Computed values

At the r²SCAN level, a W-for-Y substitution (W_Y) in β-Y2Si2O7 [C2/m, no. 12] (1 of 6 replaced) shows a net μ_spin per cell of 3 Bohr magnetons and a highest spin moment of any atom of 1.743 Bohr magnetons.

At the r²SCAN level, a neutral vacancy on the S sublattice (V_S) (next to 1 Cr and 2 In) in a sheet of InCrS3 (20-atom supercell) shows a net μ_spin per cell of 12 Bohr magnetons and a highest spin moment of any atom of 2.946 Bohr magnetons.

According to r²SCAN, Fe substituting for Mn (site 2 of 3) in Mn3WO6 [R3] (1 in 12) has a net μ_spin per cell of 19 Bohr magnetons and a highest spin moment of any atom of 4.260 Bohr magnetons.

According to GGA-PBEsol, a neutral vacancy on the O sublattice (V_O) (next to 1 Fe) in ScBiFe2O6 [Amm2, no. 38] (30-atom supercell) (remark: not the ground state) has a net μ_spin per cell of 28 Bohr magnetons and a highest spin moment of any atom of 3.604 Bohr magnetons.